{"compound": "gaseous AsCl2(OtBu)⁺", "system": "doublet, cation of: (tert-butoxy)dichloroarsine", "method": "ωB97X-D3(BJ)", "remark": "the ion is at best metastable", "maximum Hirshfeld net spin (α − β) at any one chlorine centre": 0.18, "Hirshfeld ρ_spin(OtBu)": 0.23}
{"compound": "gaseous SbCl2(SMe)⁻", "system": "doublet, anion of: dichloro(methanethiolato)antimony", "method": "ωB97X-D3(BJ)", "maximum Hirshfeld net spin (α − β) at any one chlorine centre": 0.05, "Hirshfeld spin population on the methanethiolato ligand": 0.11}
{"compound": "gaseous TaCl5(NMe3)⁻", "system": "doublet, anion of: pentachloro(trimethylamine)tantalum", "method": "ωB97X-D3(BJ)", "maximum Hirshfeld net spin (α − β) at any one chlorine centre": 0.07, "Hirshfeld spin population on the trimethylamine ligand": 0.03}
{"compound": "gaseous MoCl3(NEt2)", "system": "name: trichloro(diethylamido)molybdenum", "method": "ωB97X-D3(BJ)", "maximum Hirshfeld net spin (α − β) at any one chlorine centre": 0.17, "spin population on the NEt₂ group from Hirshfeld partitioning": 0.05}
{"compound": "gaseous AlCl3(NH3)⁺", "system": "doublet, cation of: amminetrichloroaluminium", "method": "ωB97X-D3(BJ)", "maximum Hirshfeld net spin (α − β) at any one chlorine centre": 0.49, "Hirshfeld spin population ρ_s(NH₃)": 0.00}
{"compound": "gaseous TaCl4(dmae)⁻", "system": "doublet, anion of: tetrachloro(2-dimethylaminoethoxo)tantalum", "method": "ωB97X-D3(BJ)", "maximum Hirshfeld net spin (α − β) at any one chlorine centre": 0.06, "Hirshfeld spin population on the 2-dimethylaminoethoxo ligand": 0.03}
{"compound": "gaseous ScCl3(CO)⁻", "system": "doublet, anion of: carbonyltrichloroscandium", "method": "ωB97X-D3(BJ)", "maximum Hirshfeld net spin (α − β) at any one chlorine centre": 0.03, "Hirshfeld spin population of the CO ligand": 0.57}
{"compound": "gaseous LaCl3(OH2)⁻", "system": "doublet, anion of: aquatrichlorolanthanum", "method": "ωB97X-D3(BJ)", "maximum Hirshfeld net spin (α − β) at any one chlorine centre": 0.02, "Hirshfeld spin population on the aqua ligand": 0.01}
{"compound": "gaseous AlCl2(NHtBu)⁻", "system": "doublet, anion of: (tert-butylamido)dichloroaluminium", "method": "ωB97X-D3(BJ)", "maximum Hirshfeld net spin (α − β) at any one chlorine centre": 0.08, "Hirshfeld spin population on the tert-butylamido ligand": 0.10}
{"compound": "gaseous SnCl3(OSiH3)⁻", "system": "doublet, anion of: trichloro(siloxo)tin", "method": "ωB97X-D3(BJ)", "maximum Hirshfeld net spin (α − β) at any one chlorine centre": 0.22, "Hirshfeld spin population on the siloxo ligand": 0.03}
{"compound": "gaseous AsCl2(SMe)⁻", "system": "doublet, anion of: dichloro(methanethiolato)arsine", "method": "ωB97X-D3(BJ)", "maximum Hirshfeld net spin (α − β) at any one chlorine centre": 0.05, "Hirshfeld spin population on the methanethiolato ligand": 0.15}
{"compound": "gaseous ZrCl4(AsH3)⁻", "system": "doublet, anion of: (arsine)tetrachlorozirconium", "method": "ωB97X-D3(BJ)", "maximum Hirshfeld net spin (α − β) at any one chlorine centre": 0.07, "Hirshfeld spin population on the arsine ligand": 0.07}
{"compound": "gaseous SiCl3(OCH2CF3)⁻", "system": "doublet, anion of: trichloro(2,2,2-trifluoroethoxy)silane", "method": "ωB97X-D3(BJ)", "maximum Hirshfeld net spin (α − β) at any one chlorine centre": 0.19, "Hirshfeld spin population on the 2,2,2-trifluoroethoxo ligand": 0.03}
{"compound": "gaseous SnCl2(NHMe2)⁻", "system": "doublet, anion of: dichloro(dimethylamine)tin", "method": "ωB97X-D3(BJ)", "maximum Hirshfeld net spin (α − β) at any one chlorine centre": 0.05, "Hirshfeld spin population on the dimethylamine ligand": 0.07}
{"compound": "gaseous PCl2(NEtMe)⁻", "system": "doublet, anion of: dichloro(ethylmethylamino)phosphine", "method": "ωB97X-D3(BJ)", "maximum Hirshfeld net spin (α − β) at any one chlorine centre": 0.08, "Hirshfeld spin population of the ethylmethylamido group": 0.15}
{"compound": "gaseous TaCl5(PH3)⁻", "system": "doublet, anion of: pentachloro(phosphine)tantalum", "method": "ωB97X-D3(BJ)", "maximum Hirshfeld net spin (α − β) at any one chlorine centre": 0.07, "Hirshfeld ρ_spin(PH₃)": 0.06}
{"compound": "gaseous SnCl3(OCH2CF3)⁺", "system": "doublet, cation of: trichloro(2,2,2-trifluoroethoxo)tin", "method": "ωB97X-D3(BJ)", "maximum Hirshfeld net spin (α − β) at any one chlorine centre": 0.01, "Hirshfeld spin population on the 2,2,2-trifluoroethoxo ligand": 0.98}
{"compound": "gaseous GeCl3(OH)⁻", "system": "doublet, anion of: trichloro(hydroxy)germane", "method": "ωB97X-D3(BJ)", "maximum Hirshfeld net spin (α − β) at any one chlorine centre": 0.21, "OH ligand Hirshfeld spin population": 0.04}
{"compound": "gaseous TiCl4(NCMe)⁺", "system": "doublet, cation of: (acetonitrile)tetrachlorotitanium", "method": "ωB97X-D3(BJ)", "maximum Hirshfeld net spin (α − β) at any one chlorine centre": 0.50, "Hirshfeld spin population on the acetonitrile ligand": 0.00}
{"compound": "gaseous InCl2(dmae)⁻", "system": "doublet, anion of: dichloro(2-dimethylaminoethoxo)indium", "method": "ωB97X-D3(BJ)", "maximum Hirshfeld net spin (α − β) at any one chlorine centre": 0.14, "Hirshfeld spin population on the 2-dimethylaminoethoxo ligand": 0.11}
{"compound": "gaseous WCl5(OMe2)⁻", "system": "triplet, anion of: pentachloro(dimethyl ether)tungsten", "method": "ωB97X-D3(BJ)", "maximum Hirshfeld net spin (α − β) at any one chlorine centre": 0.11, "Hirshfeld spin population on the dimethyl ether ligand": 0.03}
{"compound": "gaseous GeCl4(NHMe2)⁻", "system": "doublet, anion of: tetrachloro(dimethylamine)germanium", "method": "ωB97X-D3(BJ)", "maximum Hirshfeld net spin (α − β) at any one chlorine centre": 0.18, "Hirshfeld spin population on the dimethylamine ligand": 0.09}
{"compound": "gaseous InCl3(OMe2)⁺", "system": "doublet, cation of: trichloro(dimethyl ether)indium", "method": "ωB97X-D3(BJ)", "maximum Hirshfeld net spin (α − β) at any one chlorine centre": 0.50, "Hirshfeld spin population on the dimethyl ether ligand": 0.00}
{"compound": "gaseous PCl2Br⁻", "system": "doublet, anion of: bromodichlorophosphine", "method": "ωB97X-D3(BJ)", "maximum Hirshfeld net spin (α − β) at any one chlorine centre": 0.11, "Hirshfeld spin density on Br": 0.06}
{"compound": "gaseous AlCl2(NH2)⁻", "system": "doublet, anion of: amidodichloroaluminium", "method": "ωB97X-D3(BJ)", "maximum Hirshfeld net spin (α − β) at any one chlorine centre": 0.09, "Hirshfeld spin on NH2": 0.07}
{"compound": "gaseous SbCl2I⁺", "system": "doublet, cation of: dichloroiodoantimony", "method": "ωB97X-D3(BJ)", "maximum Hirshfeld net spin (α − β) at any one chlorine centre": 0.23, "Hirshfeld spin density on I": 0.77}
{"compound": "gaseous MoCl2(OH)⁻", "system": "quintet, anion of: dichloro(hydroxo)molybdenum", "method": "ωB97X-D3(BJ)", "maximum Hirshfeld net spin (α − β) at any one chlorine centre": 0.14, "OH ligand Hirshfeld spin population": 0.14}
{"compound": "gaseous SnCl3(OH)⁺", "system": "doublet, cation of: trichloro(hydroxo)tin", "method": "ωB97X-D3(BJ)", "maximum Hirshfeld net spin (α − β) at any one chlorine centre": 0.40, "OH ligand Hirshfeld spin population": 0.60}
{"compound": "gaseous TaCl4(OPh)⁻", "system": "doublet, anion of: tetrachloro(phenoxo)tantalum", "method": "ωB97X-D3(BJ)", "maximum Hirshfeld net spin (α − β) at any one chlorine centre": 0.06, "Hirshfeld spin population on the phenoxo ligand": 0.00}
{"compound": "gaseous GaCl2Br⁺", "system": "doublet, cation of: bromodichlorogallium", "method": "ωB97X-D3(BJ)", "maximum Hirshfeld net spin (α − β) at any one chlorine centre": 0.31, "Hirshfeld spin density on Br": 0.68}
{"compound": "gaseous GaCl2(OH)⁻", "system": "doublet, anion of: dichloro(hydroxo)gallium", "method": "ωB97X-D3(BJ)", "maximum Hirshfeld net spin (α − β) at any one chlorine centre": 0.11, "OH ligand Hirshfeld spin population": 0.09}
{"compound": "gaseous BCl2(acac)⁻", "system": "doublet, anion of: (acetylacetonato)dichloroborane", "method": "ωB97X-D3(BJ)", "maximum Hirshfeld net spin (α − β) at any one chlorine centre": 0.01, "Hirshfeld spin population on the acetylacetonato ligand": 0.97}